Calculated properties

[r²SCAN] Li3BrI2 (Imm2, No. 44), (1 0 0) face, film 10.9 angstroms in thickness: γ_surf = 0.17 J/m2
[r²SCAN] hexagonal zinc telluride (P6_3mc, No. 186), phosphorus on the zinc site, 1/18 substitution: cell spin magnetic moment = 1 μB, maximum local spin moment = 0.467 μB
[HSE06] Ti7Rh (Immm, No. 71), (1 0 0) face, film 7.7 angstroms in thickness (remark: doubtful: it includes the strain energy of another functional's geometry): γ_surf = 2.11 J/m2
[r²SCAN] ScGaAl4N6 (P3m1, No. 156), neutral aluminum vacancy defect (site 4 of 4), supercell of 36 atoms: cell spin magnetic moment = 2.999 μB, maximum local spin moment = 0.509 μB
[LDA] NbMo2C3 (P-62c, No. 190) (remark: doubtful: it includes the strain energy of another functional's geometry): MoC–NbC mixing energy (P-6m2 endmembers as reference) = 10.75 meV per atom
[HSE06] B2 VRu (Pm-3m), Au substituting for V, 1 in 16: energy of substitution = -0.63 eV
[r²SCAN] InSnSb (P6_3mc, No. 186): bulk modulus K = 34 GPa
[MACE-MPA-0 (machine-learned potential)] BaLa2O2 (I4/mmm, No. 139): elastic constant C44 = 8.58 GPa, Poisson's ratio (Voigt–Reuss–Hill average) = 0.286, polycrystalline longitudinal elastic wave velocity vl = 3.553 km s⁻¹, polycrystalline shear wave velocity = 1.946 km s⁻¹, θD from the mean sound velocity = 200.3 K
[PBEsol] MnSn4Te5 (I4, No. 79): magnetic moment = 0.50 μB per atom
[PBEsol] MgPbSSe (P-6m2), (11-20) surface, 10.0 Å film: calculated direct gap Eg,dir = 0.963 eV
[r²SCAN] CsMgTlTe2 (C2/m), (010) surface, 4.7 Å film (remark: doubtful: it includes the strain energy of another functional's geometry): γ_surf = 0.23 J/m2
[HSE06] Mo2VSe5Te, 2D sheet (remark: doubtful): conduction band minimum below the vacuum level = 5.14 eV